pristine TiN (100) facet, N atom (in C2H6N; bonded to 2 C, and to Ti of the surface) of the adsorbed product of the step HfCp(NMe2)3 → Hf(C5H5)(NMe2)2* + NMe2*, coverage 0.86 per nm² by PBEsol ΔSCF on r²SCAN+rVV10 geometries (remark: its lab check passed, but had no case like this; the program warned about the relaxation's electronic state; the product may have lower forms; the hole is probably overscreened in this small cell) → core-level N 1s binding energy (from the Fermi level, calibrated to one measured line) 398.06 eV, core-level N 1s binding-energy shift (relative to the substrate's own line) 0.62 eV
amorphous SiO2 after drying, with 1.4 free OH/nm² and exposed, strained Si centers, N atom (bonded to 2 C and Hf, and to Si of the surface; one of 2 alike) of intact adsorbed HfCp(NMe2)3, coverage 0.69 per nm² by PBEsol ΔSCF on r²SCAN+rVV10 geometries (remark: its lab check passed, but had no case like this; one small patch, and a learned potential made the glass; the surface is metastable, as it has a lower form; partly dissociated, with a bond stretched by over 18%) → core-level N 1s binding energy (from the vacuum level of the adsorbate-free surface, calibrated to one measured line) 405.04 eV
β-Si3N4(0001) with 6.0 NH2 and 6.0 NH per nm², surface N atom (bonded to 2 Si, and to Si of the adsorbate; 1.4 Å below the adsorbate-free surface's top heavy atom) beside the adsorbed product of the step N-H* + N-Si(SiCl3)Cl2* → (N)2Si(SiCl3)Cl* + HCl (earlier: Si2Cl6 binds at N-H and loses Cl as HCl; SiCl3 = trichlorosilyl), coverage 0.67 per nm² by PBEsol ΔSCF on r²SCAN+rVV10 geometries (remark: its lab check passed, but had no case like this; the product may have lower forms) → core-level N 1s binding energy (from the vacuum level of the adsorbate-free surface, calibrated to one measured line) 401.17 eV, core-level N 1s binding-energy shift (relative to the substrate's own line) 0.62 eV
bare (100)-oriented silicon surface with asymmetric dimers in a primitive (2×2) pattern, N atom (bonded to 2 H and C, and to Si of the surface) of intact adsorbed MeNH2, coverage 0.85 per nm² by HSE06 ΔSCF on r²SCAN+rVV10 geometries → core-level N 1s binding energy (from the vacuum level of the adsorbate-free surface, calibrated to one measured line) 406.63 eV
GaN(10-10), with one NH2 on each top Ga and one H on each top N, surface N atom (bonded to 2 H and Ga, and to Mo of the adsorbate; 0.2 Å above the adsorbate-free surface's top heavy atom) beside the adsorbed product of the step N-H* + MoO2Cl2 → N-MoO2Cl* + HCl, coverage 1.01 per nm² by HSE06 ΔSCF on r²SCAN+rVV10 geometries (remark: its lab check passed, but had no case like this; the product may have lower forms) → core-level N 1s binding energy (from the vacuum level of the adsorbate-free surface, calibrated to one measured line) 402.91 eV, core-level N 1s binding-energy shift (relative to the substrate's own line) 1.73 eV
bare cubic TaN(100), distorted, N atom (bonded to 2 H and C) of intact adsorbed aniline, coverage 0.65 per nm² by PBEsol ΔSCF on r²SCAN+rVV10 geometries (remark: its lab check passed, but had no case like this; the thin slab distorts; the surface is metastable, as it has a lower form; the slab is probably too thin, so it may be 0.4 eV off) → core-level N 1s binding energy (from the Fermi level, calibrated to one measured line) 400.15 eV, core-level N 1s binding-energy shift (relative to the substrate's own line) 1.51 eV
a-HfO2 between two TiN(001) contacts (5.2 extra O/nm²), N atom (bonded to 5 Ti at 2.05 to 2.17 Å; 3.5 Å from the defect's centre; in the electrode's outer plane) at Al on Hf's site (3.1 Å into the amorphous HfO2 from the electrode's outer plane) in a stack by LAK ΔSCF on r²SCAN geometries (remark: atoms' shifts narrowly missed their lab check; one small model of the interface; the stack has a lower, rebuilt form; includes a wider rearrangement of the stack) → core-level N 1s binding energy (from the Fermi level, calibrated to one measured line) 396.30 eV, core-level N 1s binding-energy shift (relative to the mean line inside the electrode without the defect) -0.93 eV
bare NiSi(010), in the setting Pnma, whose b is the shortest axis, N atom (bonded to 2 C and Si, and to Si of the surface) of intact adsorbed SiH3(NiPr2), coverage 0.89 per nm² by r²SCAN ΔSCF on r²SCAN+rVV10 geometries (remark: its lab check passed, but had no case like this; the thin slab distorts; the surface is metastable, as it has a lower form) → core-level N 1s binding energy (from the Fermi level, calibrated to one measured line) 399.34 eV
pristine RuAl (110) facet, N atom (bonded to 2 C and Zr, and to Al of the surface) of intact adsorbed ZrCp(NMe2)3, coverage 1.00 per nm² by RPBE ΔSCF on r²SCAN+rVV10 geometries (remark: its lab check passed, but had no case like this) → core-level N 1s binding energy (from the Fermi level, calibrated to one measured line) 398.43 eV
pristine W(110), N atom (in C8H23HfN4; bonded to 2 C and Hf) of reacted Hf(NMe2)4 (split into C8H23HfN4 (on W) and H (on W)), coverage 0.88 per nm² by RPBE ΔSCF on r²SCAN+rVV10 geometries (remark: its lab check passed, but had no case like this; other products may be lower; the hole is probably overscreened in this small cell; a charge-transfer final state, so the main line may lie higher) → core-level N 1s binding energy (from the Fermi level, calibrated to one measured line) 398.16 eV
(2×2)-O/Ru(0001) (0.25 ML, hcp hollow), N atom (in FN; bonded to F, and to 3 Ru of the surface) of reacted NF3 (split into FN (on Ru) and 2 × F (on Ru)), coverage 0.99 per nm² by RPBE ΔSCF on r²SCAN+rVV10 geometries (remark: its lab check passed, but had no case like this; other products may be lower) → core-level N 1s binding energy (from the Fermi level, calibrated to one measured line) 399.05 eV
gaseous N,N'-dimethyl-2,4-pentanediimine (enamine) (Hnacnac), N atom (bonded to H and 2 C; donating an H bond to N), isolated molecule by HSE06 ΔSCF on r²SCAN+rVV10 geometries → core-level N 1s binding energy (from the vacuum level, calibrated to one measured line) 404.39 eV, core-level N 1s binding-energy shift (relative to N bonded to 3 H in gaseous NH3) -1.13 eV
am-HfO2 with a surface OH concentration of 6.7 per nm², N atom (bonded to 3 C, and to Hf of the surface) of intact adsorbed NMe3, coverage 0.84 per nm² by PBEsol ΔSCF on r²SCAN+rVV10 geometries (remark: its lab check passed, but had no case like this; one small patch, and a learned potential made the glass) → core-level N 1s binding energy (from the vacuum level of the adsorbate-free surface, calibrated to one measured line) 404.73 eV
(111) surface of iridium with 25% of its fcc hollows occupied by oxygen in a 2×2 superstructure, N atom (bonded to 2 H and N, and to Ir of the surface) of intact adsorbed N2H4, coverage 0.98 per nm² by PBEsol ΔSCF on r²SCAN+rVV10 geometries → core-level N 1s binding energy (from the Fermi level, calibrated to one measured line) 400.64 eV
(10-10)-oriented AlN whose outermost Al atoms each carry one NH2 and whose outermost N atoms each carry one H, surface N atom (bonded to 3 Al, and to Al of the adsorbate; 1.7 Å below the adsorbate-free surface's top heavy atom) beside the adsorbed product of the step N-H* + AlMe3 → N-AlMe2* + CH4, coverage 1.08 per nm² by PBEsol ΔSCF on r²SCAN+rVV10 geometries (remark: its lab check passed, but had no case like this; the product may have lower forms) → core-level N 1s binding energy (from the vacuum level of the adsorbate-free surface, calibrated to one measured line) 400.98 eV, core-level N 1s binding-energy shift (relative to the substrate's own line) 0.04 eV
gaseous diethylamine (HNEt2), N atom (bonded to H and 2 C), isolated molecule by RPBE ΔSCF on r²SCAN+rVV10 geometries → core-level N 1s binding energy (from the vacuum level, calibrated to one measured line) 404.40 eV, core-level N 1s binding-energy shift (relative to N bonded to 3 H in gaseous NH3) -1.12 eV
bare Mo(110), N atom (bonded to 2 C and Sn, and to Mo of the surface; one of 2 alike) of intact adsorbed Sn(NMe2)4, coverage 0.89 per nm² by r²SCAN ΔSCF on r²SCAN+rVV10 geometries (remark: its lab check passed, but had no case like this; at best metastable, as a reacted form is lower) → core-level N 1s binding energy (from the Fermi level, calibrated to one measured line) 398.04 eV
pristine NiAl (110) facet, N atom (bonded to 2 C and Zr, and to Al of the surface; one of 2 alike) of intact adsorbed Zr(NMe2)4, coverage 1.08 per nm² by PBEsol ΔSCF on r²SCAN+rVV10 geometries (remark: its lab check passed, but had no case like this) → core-level N 1s binding energy (from the Fermi level, calibrated to one measured line) 398.27 eV
hydroxylated α-Al2O3(0001), with 15.3 bridging OH per nm², N atom (bonded to 2 C and Zr) of intact adsorbed Zr(NMe2)4, coverage 0.73 per nm² by r²SCAN ΔSCF on r²SCAN+rVV10 geometries (remark: its lab check passed, but had no case like this) → core-level N 1s binding energy (from the vacuum level of the adsorbate-free surface, calibrated to one measured line) 401.50 eV
am-InGaZnO4 with a surface OH concentration of 6.9 per nm², N atom (bonded to 2 C and Hf, and to Ga of the surface) of intact adsorbed HfCp(NMe2)3, coverage 0.86 per nm² by r²SCAN ΔSCF on r²SCAN+rVV10 geometries (remark: its lab check passed, but had no case like this; one small patch, and a learned potential made the glass; the surface is metastable, as it has a lower form) → core-level N 1s binding energy (from the vacuum level of the adsorbate-free surface, calibrated to one measured line) 403.28 eV
bare Rh(111), N atom (in C6H18HfN3; bonded to 2 C and Hf) of the adsorbed product of the step Hf(NMe2)4 → Hf(NMe2)3* + NMe2*, coverage 1.01 per nm² by r²SCAN ΔSCF on r²SCAN+rVV10 geometries (remark: its lab check passed, but had no case like this; the product may have lower forms; the hole is probably overscreened in this small cell) → core-level N 1s binding energy (from the Fermi level, calibrated to one measured line) 397.99 eV
clean rutile-TiO2(110) slab, N atom (in C2H6N; bonded to 2 C, and to Ti of the surface) of the adsorbed product of the step Hf(NMe2)4 → Hf(NMe2)3* + NMe2*, coverage 0.87 per nm² by PBEsol ΔSCF on r²SCAN+rVV10 geometries (remark: its lab check passed, but had no case like this; the product may have lower forms) → core-level N 1s binding energy (from the vacuum level of the adsorbate-free surface, calibrated to one measured line) 403.68 eV
gaseous (tert-butylimido)tris(dimethylamido)tantalum (Ta(NtBu)(NMe2)3), N atom (bonded to C and Ta), isolated molecule by PBEsol ΔSCF on r²SCAN+rVV10 geometries (remark: its lab check passed, but lacked some of these elements) → core-level N 1s binding energy (from the vacuum level, calibrated to one measured line) 401.91 eV, core-level N 1s binding-energy shift (relative to N bonded to 3 H in gaseous NH3) -3.61 eV
commensurately strained Al0.5Ga0.5N on (0001) GaN, mean line of the regular N atoms inside the GaN in a stack by HSE06 ΔSCF (remark: one small model of the interface; the alloy is an ordered stand-in) → core-level N 1s binding energy (from the valence band maximum of GaN, calibrated to one measured line) 395.25 eV